At the HSE06 + SOC level, hole carriers in LiInSi₂O₆ clinopyroxene shows a Seebeck coefficient S at T = 900 K and doping concentration 1e+18 cm⁻³ of 836 μV K⁻¹, a Seebeck coefficient S at T = 900 K and doping concentration 1e+19 cm⁻³ of 638 μV K⁻¹, a Seebeck coefficient S at T = 900 K and doping concentration 1e+20 cm⁻³ of 440 μV K⁻¹ and a Seebeck coefficient S at T = 900 K and doping concentration 1e+21 cm⁻³ of 244 μV K⁻¹. According to HSE06 + SOC, electrons in Ba2ZnTeO6 (R-3m) has a Seebeck coefficient S at T = 900 K and doping concentration 1e+18 cm⁻³ of -525 μV K⁻¹, a Seebeck coefficient S at T = 900 K and doping concentration 1e+19 cm⁻³ of -329 μV K⁻¹ and a Seebeck coefficient S at T = 900 K and doping concentration 1e+20 cm⁻³ of -152 μV K⁻¹. At the r2SCAN + SOC level, hole carriers in AgMgGaF₆ (P3̄1c) (remark: The holes are so heavy that they may hop rather than move in bands, which the calculation assumes) shows a Seebeck coefficient S at T = 900 K and doping concentration 1e+18 cm⁻³ of 872 μV K⁻¹, a Seebeck coefficient S at T = 900 K and doping concentration 1e+19 cm⁻³ of 673 μV K⁻¹, a Seebeck coefficient S at T = 900 K and doping concentration 1e+20 cm⁻³ of 475 μV K⁻¹ and a Seebeck coefficient S at T = 900 K and doping concentration 1e+21 cm⁻³ of 275 μV K⁻¹. According to r2SCAN + SOC, hole carriers in Sr₂Sb (I4/mmm) (remark: The undoped crystal's own electrons and holes change the coefficient by 10 μV/K or more up to 10²⁰ per cm³ at 300 K, up to 10²¹ at 600 K and up to 10²¹ at 900 K, and the second set's often at heavier doping and lower temperature too. Those values, of which some even have their sign reversed, hang on the overlap, and on giving electrons and holes the same relaxation time. r2SCAN can close a real gap. HSE06 gives these bands no gap) has a Seebeck coefficient S at T = 900 K and doping concentration 1e+18 cm⁻³ of -12 μV K⁻¹, a Seebeck coefficient S at T = 900 K and doping concentration 1e+19 cm⁻³ of -12 μV K⁻¹, a Seebeck coefficient S at T = 900 K and doping concentration 1e+20 cm⁻³ of -8 μV K⁻¹ and a Seebeck coefficient S at T = 900 K and doping concentration 1e+21 cm⁻³ of 12 μV K⁻¹.